Computed values

Au2AsPO8 (C2), +1% biaxial strain parallel to (001)
functional: DFT (PBE)
a: 7.957 Å
unit-cell parameter b: 6.321 Å
lattice parameter c: 7.766 Å
density ρ: 5.396 g cm⁻³
mean NN distance: 1.707 Å
shortest bond length from As to its first coordination sphere: 1.733 Å

Hf2TiC3 (Immm), lattice fixed to that of Hf2ZrC3
functional: DFT (PBEsol)
electronic density of states near the Fermi level (within about 0.2 eV): 0.152 states/eV per atom
polarization-averaged intraband plasma energy: 3.440 eV
product of resistivity and electron mean free path, averaged over directions: 26.64 10⁻¹⁶ Ω m²

In3GaSe3S (P3m1), +2.4% biaxial strain in the (0001) plane, other dimensions held
functional: PBE+D3(BJ)
lowest q = 0 optical phonon frequency ν_opt (minus sign if imaginary): 17.63 cm^-1

Sn2Si3Ge5 (C2)
functional: GFN1-xTB (tight binding)
lowest q = 0 optical phonon frequency ν_opt (minus sign if imaginary): 56.22 cm^-1

Na2LiNi3O6 (P-1), -1.5% biaxial strain parallel to (010)
functional: DFT (r2SCAN)
net spin moment: 0.25 μB per atom

HfTiNbN3 (I4mm), +3% biaxial strain parallel to (110)
functional: DFT (PBEsol)
electronic density of states near the Fermi level (within about 0.2 eV): 0.356 states/eV per atom
average of the two in-plane principal stresses (tension taken as positive): 16.77 GPa

CdPbS2 (P4/mmm), at 4 GPa
functional: DFT (r2SCAN)
computed E_g: 0.00 eV

Cs2CdPbBr6 (Fm-3m), +1% biaxial strain parallel to (001)
functional: PBE+D3(BJ)
electron band mass: 0.27 m₀

YMn4Cu3O12 (Im-3)
functional: PBE+U
net spin moment: 0.80 μB per atom
experiment: saturation moment per atom = 0.47 μB (distorted perovskite, NaMn7O12 type, 4.2 K, magnetisation isotherms)

CaCd2V2O7 (Cmc21)
functional: PBE+U
a: 19.10 Å
unit-cell parameter b: 5.442 Å
lattice parameter c: 5.500 Å

BaSrHgSb2 (P3m1)
functional: PET-OMAD-S (machine-learned potential)
elastic stiffness coefficient c44: 19.81 GPa

BaLi2 (P6/mmm)
functional: PET-OMat-S (machine-learned potential)
remark: without LO-TO splitting
highest-frequency Γ mode without LO–TO splitting: 262 cm^-1

Cd3SeTe2 (P3m1)
functional: DFT (r2SCAN)
a: 4.537 Å
lattice parameter c: 22.28 Å
density ρ: 5.614 g cm⁻³
mean NN distance: 2.748 Å

Ba2ZrSnO6 (P4/mmm)
functional: rigid-ion Morse (force field)
modulus of rigidity (Hill average): 99.07 GPa
VRH-averaged elastic modulus E: 248.2 GPa
ν_VRH: 0.252
polycrystalline P-wave velocity: 6.691 km s⁻¹
v_t (polycrystal): 3.851 km s⁻¹
Debye temperature from elastic wave velocities: 523.0 K

STO (Imma), -1.5% uniaxial deformation along [100], cell otherwise fixed
functional: rigid-ion Morse (force field)
remark: doubtful
ΔE vs. the undeformed cell: 2.789 meV atom⁻¹
σ_uniaxial (tensile > 0): -5.011 GPa

CuInBr4 (C2/m), at 1.5 GPa
functional: PBE+D3(BJ)
electron band mass: 0.35 m₀

Ba3Au2 (R-3)
functional: DFT (PBEsol)
remark: doubtful
a: 9.947 Å
largest Ba–ligand distance in the first coordination shell: 3.959 Å

HfV2Si3C6 (P31m)
functional: MACE-MPA-0 (machine-learned potential)
lowest q = 0 optical phonon frequency ν_opt (minus sign if imaginary): 100.2 cm^-1

Zn2SnSiO6 (R3), +1.12% shear deformation between [0001] and [1-100]
functional: DFT (PBE)
mean NN distance: 1.884 Å
shortest bond length from Zn to its first coordination sphere: 1.987 Å
largest Zn–ligand distance in the first coordination shell: 2.015 Å

HgAs2O6 (P-31m)
functional: MACE-MPA-0 (machine-learned potential)
B_0: 130 GPa

Pb2GeSn (P3m1)
functional: DFT (PBE)
ΔH_f: 0.23 eV atom⁻¹

Hf3ZrO8 (P-42m)
functional: DFT (PBEsol)
lowest q = 0 optical phonon frequency ν_opt (minus sign if imaginary): 82.98 cm^-1
orientationally averaged electronic relative permittivity ε_r,∞: 5.251
static refractive index n(0) averaged over directions: 2.292
n_e − n_o: -0.109

InGa2Sb2As (Imm2)
functional: DFT (r2SCAN)
ΔH_f: -0.29 eV atom⁻¹

FeCoMnNi (Pmmm), lattice fixed to that of FeCoPtNi
functional: LDA (VWN)
remark: doubtful
average v_F: 2.221 10⁵ m/s